As substituting for Si at the Σ11 (113)[1-10] symmetric tilt grain boundary in fluorite CoSi2, most stable site, one solute atom per 0.94 nm² / r²SCAN / r_min(As–Co) measured from the solute 2.32 angstrom / r_min(As–Si) measured from the solute 2.64 angstrom / Voronoi polyhedral volume of the As solute atom 15.7 Å^3